Computed values

crystal & space group & method & hole effective mass (harmonic mean over directions) [m_0] \\
\hline
C18H10Cl2N2 & P2_1/c, monoclinic & r2SCAN+D3(BJ) & 3.305 \\